CoCuIn2Li4 [No. 160], (11-20)-plane biaxial strain: +1.5% / PBEsol / volume 15.0 Å³ per atom
AlAsPTl [No. 156] / SevenNet-0 (machine-learned potential) / formation enthalpy -0.16 eV atom⁻¹
C3Si2Sn [No. 156] / PBE (remark: without LO-TO splitting) / highest phonon wavenumber at q = 0 (without LO–TO splitting) 850 cm⁻¹
B3N5Sb2 [No. 160], pressurized to 2.5 GPa / PBEsol / unit-cell parameter a 2.827 Å / lattice constant c 40.37 Å / ρ 6.169 g/cc / average nearest-neighbor distance 1.720 Å / smallest first-neighbour distance of antimony 2.101 Å / first-shell Sb bond distance (max.) 2.334 Å
wurtzite LaN / MACE-MPA-0 (machine-learned potential) (remark: doubtful: it relaxed to a cell whose proportions differ from the given one's by over 8%) / Hill shear modulus 36.55 GPa / Hill Young's modulus EH 96.48 GPa / single-crystal elastic constant C11 135.9 GPa / single-crystal elastic constant C12 91.40 GPa / single-crystal elastic constant C13 57.03 GPa / single-crystal elastic constant C33 127.5 GPa
Al2SSe [No. 187] / r²SCAN+rVV10 / electron band mass 0.51 m0
Hf2NbO8Ti [No. 111] / CHGNet 0.3.0 (machine-learned potential) / lowest ω_opt(Γ) (< 0 if imaginary) 70.39 cm⁻¹
Ba2O9SrTi3 [No. 6] / PBEsol+U / computed smallest valence-to-conduction band gap at the same k-point 3.049 eV